Computed values

With HSE03, we obtain for Ti2CAs in R3m a density of states within about 0.2 eV of the Fermi level of 0.547 states/eV per atom and a mean Fermi velocity of 4.314 10⁵ m/s.
With SOGGA11, we obtain for Fe5In in P-3m1 a density of states within about 0.2 eV of the Fermi level of 0.768 states/eV per atom, a spin polarisation near the Fermi level of -23.46 % and a largest spin moment on one atom of 2.517 μB.
With vdW-DF-cx, we obtain for ScSb3Se2Te4 in R3m a mean electron effective mass of 0.14 electron masses.
With TM, we obtain for ordered Sn0.25Si0.25Ge0.5 in R3m (pressurized to 0.5 GPa) a density of states within about 0.2 eV of the Fermi level of 0.066 states/eV per atom.